Within DFT-r2SCAN, Lu2GeTe (space group R-3m) is found to have a shear modulus G of 47 GPa and a Young modulus of 114 GPa. D022 Ga3Nb was studied in DFT-r2SCAN, where its shear modulus G equals 98 GPa and its Young modulus equals 238 GPa.